Simulation summary

r2SCAN meta-GGA run on BeZn₃Cd₂S₄Se₂ (space group P1) finished: mean distance from Zn to its 4 nearest neighbours = 2.365 Å
HSE06 hybrid DFT run on ordered Zn₀.₂₅Cd₀.₇₅Se₀.₂₅S₀.₅Te₀.₂₅ (space group Cm) finished: mean distance from Zn to its 4 nearest neighbours = 2.505 Å, mean distance from Cd to its 4 nearest neighbours = 2.645 Å
r2SCAN meta-GGA run on MgZn₂O₃ (space group Cc) finished: mean distance from Zn to its 4 nearest neighbours = 1.976 Å
HSE06 hybrid DFT run on Mg₂ZnCd₃S₂Se₄ (space group P1) finished: mean distance from Zn to its 4 nearest neighbours = 2.456 Å